Simulation summary

* Cmmm BiTi<sub>8</sub>O<sub>7</sub> (010)/P6<sub>3</sub>/mmc MgMoN<sub>2</sub> (0001): r2SCAN+rVV10 (remark: this method failed a lab check: work of separation) work of interfacial separation 1.58 J m⁻²
* interface between NiGa and SiGe (110): r2SCAN areal energy density of the interface 0.62 J m⁻²
* F-43m BAs (111)B/F-43m BeS (111)A, lattice match 4: r2SCAN+rVV10 work of separation (WoS) 2.83 J m⁻², smallest atom-to-atom distance between the two slabs 2.10 Å
* Pm-3m RuAl (110)/P-3m1 Hf<sub>2</sub>N<sub>2</sub>S (01-11): r2SCAN+rVV10 (remark: this method failed a lab check: work of separation) work of interfacial separation 2.25 J m⁻²
* I4<sub>1</sub>/amd TiO<sub>2</sub> (101)/R-3c Ba<sub>3</sub>W<sub>2</sub>O<sub>9</sub> (01-12): r2SCAN+rVV10 work of interfacial separation 0.62 J m⁻², shortest nearest-neighbour distance across the interface 2.00 Å, potential step due to the interface dipole 1.08 eV
* Fe (110) bonded to Al-terminated LiAlO<sub>2</sub> (101) (γ-LiAlO2 type): r2SCAN+rVV10 with HSE06 band edges Schottky barrier height for electrons 2.93 eV
* Cu₂ZnGeS₄(110)/cubic CdS(110) junction: r2SCAN+rVV10 with HSE06 band edges E<sub>v</sub>(Cu<sub>2</sub>ZnGeS<sub>4</sub>) - E<sub>v</sub>(CdS) 0.40 eV, E<sub>c</sub>(Cu<sub>2</sub>ZnGeS<sub>4</sub>) - E<sub>c</sub>(CdS) -0.05 eV
* film of Ia-3 Y<sub>2</sub>O<sub>3</sub> (110) on F-43m CdSe (110): r2SCAN+rVV10 with HSE06 band edges E<sub>v</sub>(Y<sub>2</sub>O<sub>3</sub>) - E<sub>v</sub>(CdSe) -1.21 eV, E<sub>c</sub>(Y<sub>2</sub>O<sub>3</sub>) - E<sub>c</sub>(CdSe) 3.07 eV
* a-SiO<sub>2</sub>/largely crystalline HfO<sub>2</sub> with a dipole layer of mixed oxide, 50% In plus 50% Sr: r2SCAN with HSE06's opening (remark: a learned potential made the glass) calculated slab E<sub>g</sub> 4.165 eV
* largely disordered Sr<sub>3</sub>Ti/a-HfO<sub>2</sub>: r2SCAN (remark: a learned potential made the glass) metal work function after separation from the dielectric 2.741 eV, unrelaxed work of separation 3.518 J m⁻²
* P-3m1 Sb<sub>2</sub>Te (0001)/R3m GeTe (11-20): r2SCAN+rVV10 (remark: this method failed a lab check: work of separation) work of interfacial separation 0.33 J m⁻²
* Mn3Ti on amorphous HfSiO4: r2SCAN with HSE06 band edges (remark: a learned potential made the glass; doubtful) Schottky barrier height for holes 4.722 eV
* Fdd2 PtF4(010) on P-1 CaGe2O5(010): r2SCAN+rVV10 work of interfacial separation 1.12 J m⁻², shortest nearest-neighbour distance across the interface 2.02 Å, potential step due to the interface dipole 2.65 eV
* Pm-3m NiAl (111)/P2<sub>1</sub>/m Zn<sub>3</sub>Mo<sub>2</sub>O<sub>9</sub> (001): r2SCAN+rVV10 (remark: this method failed a lab check: work of separation) work of interfacial separation 2.07 J m⁻²
* film of Cmcm Sr<sub>3</sub>Sn<sub>2</sub>O<sub>7</sub> (100) on P4mm PbTiO<sub>3</sub> (100): r2SCAN+rVV10 with HSE06 band edges E<sub>v</sub>(Sr<sub>3</sub>Sn<sub>2</sub>O<sub>7</sub>) - E<sub>v</sub>(PbTiO<sub>3</sub>) -1.28 eV, E<sub>c</sub>(Sr<sub>3</sub>Sn<sub>2</sub>O<sub>7</sub>) - E<sub>c</sub>(PbTiO<sub>3</sub>) -0.01 eV
* amorphous HfSiO4 on 4H-SiC: r2SCAN with hybrid band edges (remark: a learned potential made the glass) valence band offset (barrier for holes) 2.862 eV
* TiN (001) bonded to V<sub>2</sub>C (111) (ζ-Fe2N type): r2SCAN+rVV10 work of separation (WoS) 2.93 J m⁻², work of adhesion (capped at twice the metal surface energy) 2.93 J m⁻², wetting angle 50 degrees, separation between the metal and substrate slabs 1.65 Å
* interface between RhGa and H-terminated diamond (100): r2SCAN with HSE06 band edges (remark: this method failed its lab check) Schottky barrier height for electrons 4.91 eV, Schottky barrier height for holes 0.38 eV
* Fm-3m NaCl (100)/Pnma Sr<sub>3</sub>SiO (100): r2SCAN+rVV10 work of interfacial separation 0.35 J m⁻², shortest nearest-neighbour distance across the interface 2.89 Å, potential step due to the interface dipole -0.31 eV
* a-Mg<sub>0.6</sub>Lu<sub>0.4</sub>O<sub>1.2</sub> on a 4H-SiC substrate: dielectric-dependent PBE0 (remark: a learned potential made the glass) calculated band gap of the dielectric 5.548 eV
* Pnnm OsAs<sub>2</sub> (010)/Pbcn CaNb<sub>2</sub>O<sub>6</sub> (010): r2SCAN+rVV10 work of interfacial separation 0.50 J m⁻², shortest nearest-neighbour distance across the interface 1.90 Å, potential step due to the interface dipole 0.34 eV
* F-43m GaN (110)/P6<sub>3</sub>/mmc MoTe<sub>2</sub> (0001): r2SCAN+rVV10 work of interfacial separation 0.49 J m⁻², shortest nearest-neighbour distance across the interface 3.03 Å, potential step due to the interface dipole 0.66 eV
* interface between ReO<sub>3</sub> and GaP (100): r2SCAN areal energy density of the interface -0.79 J m⁻²
* Cmc21 Al4CO4(010) on P63/mmc WS2(0001): r2SCAN+rVV10 work of interfacial separation 0.23 J m⁻², shortest nearest-neighbour distance across the interface 2.99 Å, potential step due to the interface dipole -0.07 eV
* Ga<sub>0.4375</sub>In<sub>0.5625</sub>P–GaAs heterointerface on a (001) GaAs substrate: HSE06 with spin–orbit coupling E<sub>c</sub>(GaAs) - E<sub>c</sub>(Ga0.4375In0.5625P) -0.102 eV, E<sub>v</sub>(Ga0.4375In0.5625P) - E<sub>v</sub>(GaAs) -0.428 eV, calculated bandgap of Ga0.4375In0.5625P 1.835 eV, calculated bandgap of GaAs 1.304 eV
* gallium replacing silicon at the interface between NiSi<sub>2</sub>(110) and Si(110), 1.59×10¹⁴ cm⁻²: HSE06 (remark: an idealized interface; the same calculation in r2SCAN failed its lab check) n-type SBH modulation by the interfacial dopant, relative to the undoped contact -0.01 eV
* P6/mmm YSi<sub>2</sub> (10-10) on P2<sub>1</sub>/m HfSe<sub>3</sub> (001): r2SCAN+rVV10 with HSE06 band edges (remark: this method failed a lab check: a barrier's change between two metals on one substrate) Schottky barrier height for electrons 0.44 eV, Schottky barrier height for holes 0.38 eV
* C2/m Ni<sub>3</sub>Sn<sub>4</sub> (001)/I4<sub>1</sub>/amd Sn (100): r2SCAN+rVV10 work of interfacial separation 1.39 J m⁻², shortest nearest-neighbour distance across the interface 2.61 Å, contact potential V<sub>c</sub> 0.36 eV
* Fm-3m SrF2(110) on Pm-3m CsBr(110): r2SCAN+rVV10 work of interfacial separation 0.65 J m⁻², shortest nearest-neighbour distance across the interface 3.04 Å, potential step due to the interface dipole -0.72 eV
* Pm-3m NbIr3(110) on R3m BaTiO3(11-20): r2SCAN+rVV10 (remark: this method failed a lab check: work of separation) work of interfacial separation 2.20 J m⁻²
* Nb (110) bonded to LaAlO<sub>3</sub> (10−10) (rhombohedral perovskite type): r2SCAN+rVV10 with HSE06 band edges Schottky barrier height for electrons 1.30 eV
* interface between NiSb<sub>2</sub> and GaN (10-10): r2SCAN areal energy density of the interface 1.59 J m⁻²